DFT results

## ZnZrF6 in R-3m, rhombohedral, keeping the CdZrF6 lattice
PBE0 results
calculated bandgap energy: 9.12 eV

## MgIn2SiTeSe3 in Cm
AK13 results
electron effective mass m*: 0.36 m_e

## HfZrPt2AlBi in I-4, tetragonal, +1% axial strain in the [001] direction
PET-OMAD-S+D3(BJ) (machine-learned potential) results
volume per atom: 20.3 A^3/atom

## Tl6WO12 in R-3, rhombohedral
PET-OMAD-S (machine-learned potential) results
volume per atom: 13.6 A^3/atom

## AgCuCl6 in R-3, rhombohedral, at 4.5 GPa
PBEsol results
D(E) averaged from about 0.2 eV below to about 0.2 eV above EF: 0.944 states/eV per atom

## Fe2Co2Ni in R3m, rhombohedral
EAM (force field) results
elastic modulus C44: 41.62 GPa
polycrystalline Poisson's ratio ν (Hill average): 0.354
longitudinal sound velocity vl (polycrystalline): 4.960 km/s
speed of sound (shear waves, polycrystal): 2.360 km/s
ΘD (elastic): 352.3 K

## H4NiNBr3 in P63, hexagonal
PET-OMat-S (machine-learned potential) results
volume per atom: 16.6 A^3/atom

## ZrSeTe in C2/m, monoclinic
optB88-vdW results
E_f: -1.17 eV per atom

## PbRhF6 in R-3, rhombohedral
r2SCAN results
D(E) averaged from about 0.2 eV below to about 0.2 eV above EF: 0.722 states/eV per atom
spin polarization near the Fermi level: -97.42 %
largest local magnetic moment (spin contribution): 0.636 Bohr magnetons

## Cr2NiCu in P4/mmm, on the lattice of Cr2PtCu
HSE12 results
calculated bandgap energy: 0.00 eV

## CdSc2Zr in P4/mmm, tetragonal, under biaxial strain of +2.25% in the (001) plane
r2SCAN results
remark: doubtful
strain-induced change in total energy: 4.764 meV/atom

## AlWTiHf2N5 in Imm2, orthorhombic, +1% axial strain in the [010] direction
r2SCAN results
volume per atom: 10.3 A^3/atom

## FeCo4Cu3 in Pmmm, orthorhombic
LDA results
remark: doubtful: it includes the strain energy of another functional's geometry
E_f: 0.15 eV per atom

## CsCuF6 in R-3, rhombohedral
PBEsol results
remark: doubtful
electron effective mass m*: 2.93 m_e

## C6NH6Br3 in P21/m, monoclinic
rev-vdW-DF2 results
remark: doubtful
electron effective mass m*: 2.32 m_e

## Li2ZnSnS4 in P-42c
WC results
electron effective mass m*: 0.32 m_e

## SmZn2Ge2 in I4/mmm, tetragonal
PET-OMat-S (machine-learned potential) results
remark: doubtful: it relaxed to a cell whose proportions differ from the given one's by over 8%
volume per atom: 19.5 A^3/atom

## NiAg6 in I4/mmm, tetragonal
AM05 results
remark: doubtful: the average over energy may be far from the value at the Fermi level itself, and can even change the other way
D(E) averaged from about 0.2 eV below to about 0.2 eV above EF: 0.443 states/eV per atom

## CdAl2SnO6 in P-3m1, trigonal, under biaxial strain of -2% in the (0001) plane
HSE06 results
calculated smallest direct gap: 0.688 eV

## La2MnZnAs2Se2 in P-4m2, tetragonal
HSE06 results
remark: not the ground state
magnetic moment: 0.00 μ_B/atom

## SnTe2 in P63mc, hexagonal
rev-vdW-DF2 results
volume per atom: 31.4 A^3/atom

## C4H10Br2CuN10 in P-1, triclinic, at 4 GPa
HSE06+D3(BJ) results
remark: doubtful
electron effective mass m*: 5.59 m_e

## VAl2Fe in Cmme
PBEsol results
D_calc: 5.186 g cm⁻³
mean NN distance: 2.533 Å
a-axis lattice constant: 5.582 Å
cell parameter along the b axis: 6.576 Å
unit-cell edge length c: 5.609 Å

## Hg2Mg3S4Se in I-4m2, tetragonal
r2SCAN results
electron effective mass m*: 0.20 m_e